At the DFT-LDA level, a sheet of BiInSe3 shows a mean nearest-neighbour (NN) spacing of 2.740 Å, a height difference Δz between the highest and lowest atoms of 6.738 Å, an a-axis lattice constant of 3.992 Å, a unit-cell edge length b of 6.932 Å and an average distance from the Se site to its first coordination shell of 2.846 Å.

At the GGA-PBE level, rhombohedral BiFeO3 in R3c (under uniaxial strain of +1% in the [11-20] direction, other dimensions fixed) (remark: not the ground state) shows a mean nearest-neighbour (NN) spacing of 2.061 Å, a min. Bi–1NN distance of 2.350 Å and a longest Bi bond length in the first coordination shell of 2.496 Å.